First-principles data

| Crystal | Space group | System | Method | Result |
|---|---|---|---|---|
| tetragonal Ag2GaBSe4 | I-4 | - | r2SCAN | m_e* 0.14 m0 |
| orthorhombic rubidium lithium plutonium sulfide (RbLiPu2S4) | Cmcm | - | r2SCAN | Pu local moment 4.73 Bohr magnetons |
| rhombohedral yttrium chromium oxide (Y3CrO6) | R-3 | - | HSE06 | calculated band gap 4.85 eV |
| tetragonal scandium ruthenium tin boride (Sc2Ru5SnB2) | P4/mbm | recoil-free γ-ray resonance absorption by ruthenium-99 | r2SCAN | ⟨δ⟩ relative to Ru metal -0.30 mm/s |